1. As in Cmce: PBE+D3 electronic density of states near the Fermi level (within about 0.4 eV) 0.123 states/eV per atom
2. ScBN$_{2}$(110) surface in #12, 7.8 Å film: BLYP EA 2.26 eV